Simulation summary

Compound  Case  Method  Remark  Result
thermal ALD of Ni2Al3 on Al-terminated Ni2Al3(10-11) from Ni(PF3)4, then Al(CH3)3  doses: 10 Pa for 2 s then 100 Pa for 10 s, with 5 s purges  a mean-field microkinetic model on optB88-vdW//rev-vdW-DF2 (worse than guessing on published processes)  this model missed its lab check; saturation is unsure, as dense layers rebuild the surface; the cycles deposit an excess of the co-reactant's metal, with solid C favoured; the co-reactant alone keeps depositing its own metal  net Al GPC at 400 °C 2.8 atoms/nm²; net Ni GPC at 400 °C 0.00 atoms/nm²
thermal ALD of ZrAl3 on Al-terminated D023-ZrAl3(110) from Zr(N(CH3)2)4, then Al(CH3)2Cl, then H2  doses: 10 Pa for 2 s then 100 Pa for 10 s then 100 Pa for 10 s, with 5 s purges  a mean-field microkinetic model on r²SCAN+rVV10//rev-vdW-DF2 (worse than guessing on published processes)  this model missed its lab check; growth from the precursor alone may be false; the model has no sink for the precursor's carbon, so any that stays limits growth; saturation is unsure, as dense layers rebuild the surface; unlimited, CVD-like growth from an endless supply of gas, off the film's composition, with solid ZrC favoured; the amount may depend on the film's assumed reach; the co-reactant alone keeps depositing its own metal; the precursor alone deposits more if its residues can form a compound  net Al GPC at 400 °C 150 atoms/nm²; net Zr GPC at 400 °C 22 atoms/nm²
thermal ALD of NiAl on Al-terminated NiAl(100) from Ni(CH2CHCH2)Cp, then AlH3(N(CH3)3)  doses: 10 Pa for 2 s then 100 Pa for 10 s, with 5 s purges  a mean-field microkinetic model on optB88-vdW//rev-vdW-DF2 (worse than guessing on published processes)  this model missed its lab check; growth from the precursor alone may be false; the precursor already loosens a ligand as it lands; the model has no sink for the precursor's carbon, so any that stays limits growth; saturation is unsure, as dense layers rebuild the surface; the cycles deposit an excess of the co-reactant's metal, off the film's composition, with solid Al4C3 favoured; the amount may depend on the film's assumed reach; the co-reactant alone keeps depositing its own metal  net Al GPC at 300 °C 3.2e+06 atoms/nm²; net Ni GPC at 300 °C 5.2 atoms/nm²
thermal ALD of CuAl on Al/Cu-terminated η2-CuAl(001) (axes b < c < a) from [Cu(iPr-amd)]2, then Al(C2H5)3  doses: 10 Pa for 2 s then 100 Pa for 10 s, with 5 s purges, iPr-amd: N,N'-diisopropylacetamidinate  a mean-field microkinetic model on r²SCAN+rVV10//rev-vdW-DF2 (worse than guessing on published processes)  this model missed its lab check; growth from the precursor alone may be false; the precursor already loosens a ligand as it lands; the model has no sink for the precursor's carbon, so any that stays limits growth; the cycles deposit an excess of the co-reactant's metal, with solid C favoured; the co-reactant alone keeps depositing its own metal  net Al GPC at 400 °C 47 atoms/nm²; net Cu GPC at 400 °C 0.10 atoms/nm²
thermal ALD of CuAl2 on Al/Cu-terminated θ-CuAl2(101) from Cu(P(CH3)3)(acac), then Al(N(CH3)2)3, then H2  doses: 10 Pa for 2 s then 100 Pa for 10 s then 100 Pa for 10 s, with 5 s purges, acac: acetylacetonate  a mean-field microkinetic model on rev-vdW-DF2 (worse than guessing on published processes)  this model missed its lab check; growth from the precursor alone may be false; the precursor already loosens a ligand as it lands; the model has no sink for the precursor's carbon, so any that stays limits growth; saturation is unsure, as dense layers rebuild the surface; no growth of CuAl2, with solid C favoured; that may be false, as this functional puts deposition too far uphill; not yet steady  net Al GPC at 100 °C -0.0097 atoms/nm²; net Cu GPC at 100 °C 0.00 atoms/nm²